Simulation summary

We ran r²SCAN on a neutral selenium vacancy in yttrium molybdenum selenide (YMo₆Se₈) (space group R3̄) and found that its change in total cell magnetization due to one vacancy is 0.83 μ_B.
We ran r²SCAN on a neutral antimony vacancy in palladium antimonide (PdSb₂) (space group Pa3̄) and found that its change in total cell magnetization due to one vacancy is 0.00 μ_B.
We ran r2SCAN+rVV10 on a neutral selenium vacancy in HgAg₂GeSe₂S₂ (space group C2) and found that its change in total cell magnetization due to one vacancy is 0.00 μ_B.
When a neutral O vacancy in GdTa3O9 (space group P21/m) is calculated with r²SCAN, the change in total cell magnetization due to one vacancy is 1.01 μ_B.
We ran r²SCAN on a neutral nitrogen vacancy in Ti₄ON (space group I4₁md) and found that its change in total cell magnetization due to one vacancy is 0.00 μ_B.
When a neutral O vacancy in Sr3Ta4O12 (space group Im-3) is calculated with r²SCAN, the change in total cell magnetization due to one vacancy is 0.00 μ_B.
When a neutral selenium vacancy in zinc aluminum selenide (Zn₃Al₂Se₆) (space group C2) is calculated with r2SCAN+rVV10, the change in total cell magnetization due to one vacancy is 0.00 μ_B.
We ran r2SCAN+U on a neutral oxygen vacancy in NiMgSiO₄ (space group Pnma) and found that its change in total cell magnetization due to one vacancy is 0.00 μ_B.
When a neutral scandium vacancy in NiAs-type ScTe (space group P6₃/mmc) is calculated with r2SCAN+rVV10, the change in total cell magnetization due to one vacancy is 0.00 μ_B.
When a neutral oxygen vacancy in CrGaTeO₆ (space group P4₂nm) is calculated with r²SCAN, the change in total cell magnetization due to one vacancy is 0.00 μ_B.
We ran r²SCAN on a neutral selenium vacancy in chalcopyrite AlCuSe₂ and found that its change in total cell magnetization due to one vacancy is 0.00 μ_B.
When a neutral aluminum vacancy in AlLuO₃ perovskite is calculated with r²SCAN, the change in total cell magnetization due to one vacancy is 3 μ_B.
When a neutral aluminum vacancy in LaAg₂Al₃ intermetallic (space group P6/mmm) is calculated with r²SCAN, the change in total cell magnetization due to one vacancy is 0.00 μ_B.
When a neutral oxygen vacancy in smithsonite (ZnCO₃) is calculated with r²SCAN, the change in total cell magnetization due to one vacancy is 0.00 μ_B.
When a neutral sulfur vacancy in barium sulfide (BaS₃) (space group P4̄2₁m) is calculated with r2SCAN+rVV10, the change in total cell magnetization due to one vacancy is 0.00 μ_B.
We ran r²SCAN on a neutral carbon vacancy in tantalum vanadium carbide (TaV₂C₂) (space group R3̄m) and found that its change in total cell magnetization due to one vacancy is 0.00 μ_B.